Relaxed structures from a DFT study of the aqueous cleavage of the Ge-O bond of Ge(OGeH3)(OH)2-OGeH3 (a cluster model of GeO2) by H3PO4; 3 further explicit waters

They can include metastable forms and fragments. Learned potentials proposed many of the starting structures.

The reactants' complex (3 Ge, 17 H, 11 O and 1 P atoms, singlet), relaxed in B3LYP-D4 in a continuum of water:
32
pbc="F F F"
O 0.07 -0.054 -2.546
Ge 1.614 -0.209 -1.711
O 2.921 -0.362 -2.901
O 1.997 1.211 -0.735
Ge 3.508 2.255 -0.691
O 1.522 -1.606 -0.611
Ge 2.645 -1.909 0.827
O -0.894 -2.431 -0.029
P -1.783 -1.202 0.381
O -3.104 -1.904 0.815
O -1.18 -0.558 1.678
O -1.922 -0.195 -0.72
O 0.32 1.503 1.385
O -5.018 -0.28 1.318
O -3.936 1.626 -0.285
H -0.696 -0.088 -1.913
H 2.806 -1.116 -3.502
H 3.218 3.214 0.468
H 3.603 2.958 -2.052
H 4.694 1.319 -0.421
H 2.176 -0.979 1.952
H 4.062 -1.587 0.338
H 2.418 -3.392 1.13
H 0.046 -2.17 -0.296
H -3.883 -1.272 1.053
H -0.569 0.255 1.541
H 0.947 1.407 0.623
H 0.885 1.602 2.167
H -5.029 -0.004 2.248
H -4.709 0.514 0.806
H -3.573 2.399 0.173
H -3.155 1.058 -0.49

The products' complex (3 Ge, 17 H, 11 O and 1 P atoms, singlet), relaxed in B3LYP-D4 in a continuum of water:
32
pbc="F F F"
O -1.462 -1.581 -0.659
Ge 0.275 -1.58 -0.412
O 0.794 -1.857 1.26
O 1.008 -2.764 -1.454
Ge 2.773 -2.936 -1.931
O -2.39 0.909 -0.244
Ge -3.926 1.071 0.744
O 2.517 1.578 0.276
P 1.046 1.427 -0.223
O 0.946 2.496 -1.357
O 0.009 1.591 0.844
O 0.935 0.029 -0.934
O -0.63 -0.2 2.803
O 3.188 -0.468 1.688
O -1.477 2.522 -2.272
H -1.859 -0.674 -0.515
H 0.222 -1.345 1.903
H 2.994 -1.986 -3.117
H 3.615 -2.557 -0.705
H 2.888 -4.414 -2.316
H -5.015 0.555 -0.203
H -3.756 0.192 1.994
H -4.091 2.557 1.097
H 2.829 0.801 0.871
H 0.007 2.552 -1.767
H -1.593 1.206 0.261
H -0.429 0.517 2.155
H -1.589 -0.334 2.735
H 2.388 -1.041 1.605
H 3.265 -0.269 2.635
H -1.541 2.077 -3.131
H -1.941 1.927 -1.63

An intermediate (3 Ge, 17 H, 11 O and 1 P atoms, singlet), relaxed in B3LYP-D4 in a continuum of water:
32
pbc="F F F"
O -0.843 -1.552 0.672
Ge -1.204 -0.106 -0.343
O -2.88 0.481 -0.527
O 0.137 0.811 -1.081
Ge 1.267 2.069 -0.38
O -1.153 0.967 1.301
Ge -2.233 2.418 1.761
O 0.691 -2.583 -2.434
P -0.391 -1.605 -3.043
O 0.379 -0.271 -3.436
O -1.037 -2.235 -4.217
O -1.384 -1.211 -1.916
O 2.609 -1.589 -0.98
O 1.696 -1.569 1.614
O 0.631 0.473 3.111
H -0.897 -2.347 0.116
H -3.258 0.165 -1.363
H 0.429 3.28 0.047
H 2.024 1.423 0.784
H 2.178 2.373 -1.577
H -2.306 3.279 0.501
H -1.443 3.056 2.908
H -3.573 1.82 2.195
H 0.224 0.1 3.909
H 0.426 0.32 -2.625
H -0.457 0.744 2.011
H 1.406 -2.165 -1.845
H 2.354 -1.547 -0.025
H 0.757 -1.667 1.312
H 1.913 -2.395 2.074
H 1.151 -0.267 2.714
H 2.787 -0.671 -1.237

An intermediate (3 Ge, 17 H, 11 O and 1 P atoms, singlet), relaxed in B3LYP-D4 in a continuum of water:
32
pbc="F F F"
O 0.768 -0.883 -1.901
Ge 1.322 -0.237 -0.33
O 3.028 -0.135 0.191
O 1.483 -2.277 0.157
Ge 1.382 -3.722 -1.016
O 1.154 1.528 -0.74
Ge 2.376 2.854 -0.512
O -0.197 -2.318 2.289
P -0.9 -1.154 1.683
O -1.918 -1.646 0.596
O -1.653 -0.309 2.763
O 0.063 -0.131 0.987
O -2.383 2.027 1.996
O -2.74 0.035 -1.155
O -1.386 2.291 -0.525
H 0.634 -0.146 -2.52
H 3.348 -1.009 0.465
H 2.442 -3.41 -2.07
H -0.052 -3.773 -1.548
H 1.735 -4.916 -0.121
H 3.589 2.551 -1.404
H 2.755 2.922 0.977
H 1.623 4.113 -0.97
H 1.056 -2.48 1.029
H -2.26 -0.954 -0.08
H -1.975 0.619 2.456
H -0.419 2.054 -0.619
H -3.347 2.099 1.913
H -2.291 0.904 -0.983
H -3.689 0.213 -1.066
H -1.519 3.111 -1.024
H -2.028 2.178 1.082

A reactant or product on its own (2 Ge, 7 H, 7 O and 1 P atoms, singlet), relaxed in B3LYP-D4 in a continuum of water:
17
pbc="F F F"
O 0.097 -3.059 2.205
P 0.062 -1.71 1.62
O -0.606 -0.601 2.545
O 1.49 -1.105 1.357
O -0.716 -1.666 0.25
Ge -0.746 -0.354 -1.002
O -0.891 -1.111 -2.579
O -2.213 0.608 -0.868
O 0.762 0.485 -0.668
Ge 1.206 2.27 -0.847
H -1.513 -0.799 2.838
H 1.475 -0.396 0.654
H -0.108 -1.636 -2.818
H -2.241 1.131 -0.048
H 2.647 2.296 -0.333
H 0.221 3.049 0.033
H 1.071 2.597 -2.339
